Calculated properties

Crystal; Symmetry; Functional; Result
rhombohedral CoMn3Hf2; R-3m; DFT (PBEsol); "DOS within ~0.2 eV of E_F 1.215 states/eV per atom; degree of spin polarisation around E_F -21.90 %; largest atomic spin magnetic moment 0.534 Bohr magnetons; magnetocrystalline anisotropy energy (positive for an easy axis) -0.070 meV per atom; K_MCA (> 0 for an easy axis) -0.842 MJ/m³; orbital magnetic moment of the most magnetic element 0.065 Bohr magnetons"
trigonal Nb2WS3Se3; P3m1; r2SCAN+D3(BJ); DOS within ~0.2 eV of E_F 0.533 states/eV per atom